formula  space group  method  magnetic moment per atom [μ_B/atom]
Fe5SbAs3  Imm2  HSE  1.36
Sc5Co4Sn  P4/mmm  DFT-LDA  0.00